DFT results

We ran PBEsol on the band of the Si-O stretch of OH bonded to Si (mixed with the bend of OH bonded to Si; the higher in wavenumber of 2 such; one mode per cell) at the reacting site before the step O-SiHCl2* + H2O → O-SiHCl(OH)* + HCl (earlier: SiHCl3 binds at O-H and loses Cl as HCl) on amorphous SiO2 with 4.1 OH per nm² (1.5 nm² cell) (remark: one small patch, and a learned potential made the glass) and found that its mean length of the stretching bonds is 1.599 Å.
We ran PBEsol on the band of the antisymmetric N-C stretch of CH3 bonded to N (mixed with the skeletal bend at Ge bonded to three Ge and N; rock of CH3 bonded to N; one mode per cell) at the reacting site after the step Ge-H* + SiMe3(NMe2) → Ge-NMe2* + SiHMe3 on Ge(100)-(2×1):H with one H bonded to each Ge of every dimer (1.3 nm² supercell) (remark: the product may have lower forms) and found that its mean length of the stretching bonds is 1.447 Å.
When the band of the C-H stretch of CH3 bonded to N (the highest in wavenumber of 3 such; one mode per cell) at the reacting site after the step SiMe3(NMe2) → SiMe3* + NMe2* on bare monoclinic HfO2 (-111) slab (1.3 nm² supercell) is calculated with rev-vdW-DF2 (remark: the product may have lower forms), the mean length of the stretching bonds is 1.094 Å.
We ran rev-vdW-DF2 on the band of the symmetric N-H stretch of NH2 bonded to Si (one mode per cell) at the reacting site after the step NH3(g) → NH2* + H* (at the two atoms of one dimer (bare Si and bare Si)) on bare Si(001)-2×1 (2.4 nm² supercell) (remark: the product may have lower forms) and found that its mean length of the stretching bonds is 1.020 Å.
When the band of the symmetric P-H stretch of PH2 bonded to P (one mode per cell) at the reacting site after the step PH3(g) + H* → PH2* + H2(g) (at a surface P atom; with one H on each dimer) on H-covered In0.5Ga0.5P(001)-2×2 (1.3 nm² supercell) is calculated with rev-vdW-DF2 (remark: the product may have lower forms), the mean length of the stretching bonds is 1.434 Å.
When the band of the less bonded N-H stretch of hydrogen-bonded NH2 bonded to Al (one mode per cell) at the reacting site after the step N-H* + SiMe3(NMe2) → N-SiMe3* + HNMe2 on AlN(10-10) with NH2 and H coadsorbed one per site on all first-layer Al and N atoms respectively (0.9 nm² supercell) is calculated with rev-vdW-DF2 (remark: the product may have lower forms), the mean length of the stretching bonds is 1.019 Å.
When the band of the C-C stretch of CH bonded to two C and Hf (mixed with the skeletal bend at Hf bonded to five C and three N; the lower in wavenumber of 2 such; one mode per cell) at the reacting site after the step N-H* + HfCp(NMe2)3 → N-Hf(C5H5)(NMe2)2* + HNMe2 on (0001)-oriented β-Si3N4 with 6.0 NH2 and 6.0 NH surface species per nm² (1.5 nm² supercell) is calculated with PBEsol (remark: the product may have lower forms), the mean length of the stretching bonds is 1.417 Å.
When the band of the O-H stretch of OH bonded to two Al (the higher in wavenumber of 2 such; 3 modes per cell) at the reacting site before the step O-H* + MoCl5 → O-MoCl4* + HCl on hydroxylated α-Al2O3(0001), with 15.3 bridging OH per nm² (1.4 nm² cell) is calculated with rev-vdW-DF2, the mean length of the stretching bonds is 0.968 Å.
When the band of the Al-Cl stretch of Cl bonded to Al (one mode per cell) at the reacting site after the step MoOCl4 → MoOCl3* + Cl* on bare Al(111) surface (1.1 nm² supercell) is calculated with PBEsol (remark: the product may have lower forms), the mean length of the stretching bonds is 2.197 Å.
When the band of the Ga-O stretch of OH bonded to Ga (the higher in wavenumber of 2 such; one mode per cell) on amorphous InGaZnO4 surface with 6.9 OH groups per nm² (1.2 nm² supercell) is calculated with PBEsol (remark: one small patch, and a learned potential made the glass), the mean length of the stretching bonds is 1.785 Å.
We ran rev-vdW-DF2 on the band of the symmetric Hf-Cl stretch of Cl bonded to Hf (one mode per cell) at the reacting site after the step HfCl4 → HfCl3* + Cl* on bare Cu(111) surface (0.9 nm² supercell) (remark: the product may have lower forms) and found that its mean length of the stretching bonds is 2.332 Å.
When the band of the O-H stretch of OH bonded to two Ta (the higher in wavenumber of 2 such; one mode per cell) on amorphous Ta2O5 surface with 4.7 OH groups per nm² (1.3 nm² supercell) is calculated with PBEsol (remark: one small patch, and a learned potential made the glass), the mean length of the stretching bonds is 0.971 Å.
When the band of the C-H stretch of CH2 bonded to C and three Ru (the higher in wavenumber of 2 such; one mode per cell) at the reacting site before the step Et* + H* → C2H6 (earlier: C2H6 dissociates at a bond to H) on bare Ru(0001) surface (1.0 nm² supercell) is calculated with rev-vdW-DF2, the mean length of the stretching bonds is 1.162 Å.
We ran rev-vdW-DF2 on the band of the Ge-H stretch of GeH bonded to Ge and two Si (2 modes per cell) on Si0.5Ge0.5(100)-(2×1):H (one H bonded to each dimer atom) (1.2 nm² supercell) (remark: one random arrangement of the alloy) and found that its mean length of the stretching bonds is 1.555 Å.
We ran PBEsol on the band of the Si-H stretch of SiH bonded to two C and Si (one mode per cell) at the reacting site before the step C2H2(g) → C2H2* (at the two atoms of one dimer (bare Si and bare Si)) on otherwise H-covered 3C-SiC(001)-2×1 (1.5 nm² supercell) and found that its mean length of the stretching bonds is 1.498 Å.
We ran r2SCAN+rVV10 on the band of the Si-H stretch of SiH3 bonded to Si (one mode per cell) at the reacting site after the step SiH4(g) → SiH3* + H* (at the two atoms of one dimer (bare Si and bare Si)) on clean Si0.25Ge0.75(001)-2×1 (2.5 nm² cell) (remark: the product may have lower forms) and found that its mean length of the stretching bonds is 1.486 Å and its Cartesian force constant between the bond's two atoms (along the bond) is 16.5 eV/Å².